First-principles data

When the 2HF-mediated cleavage of the Si–N bond in the SiO_xN_y cluster Si(OSiH3)3–NHSiH3 in aqueous solution (3 additional explicit water molecules, 1 M preassociated etchant, associative pathway) is calculated with ωB97M-V/SMD//B3LYP-D4 (remark: this method missed its lab check), the electronic energy ΔE of the prereaction complex referenced to the free reactants is -29.4 kJ mol⁻¹, the relative electronic energy of TS1 (Si–F bond forming, separated reactants = 0) is -26.3 kJ mol⁻¹, the electronic energy of the intermediate adduct with respect to the isolated reactants is -79.2 kJ mol⁻¹, the electronic energy ΔE of the second TS (rupture of the Si–N bond) measured from the separated reactants is -57.7 kJ mol⁻¹ and the electronic energy of the product complex relative to the isolated reactants is -131.5 kJ mol⁻¹.